molecule of N2 occupying an interstice of a low-density amorphous InGaZnO4 network (mass density 5.24 g/cm³), charge 0, as an N2 molecule, with N bonded to Zn at 2.26 Å, and N bonded to no metal by r2SCAN (remark: a learned potential made the glass) => N–N bond length 1.093 Å, harmonic wavenumber of the highest localised defect vibration (host immobilised) 2406 cm^-1, Bader charge averaged over those N atoms -0.01 e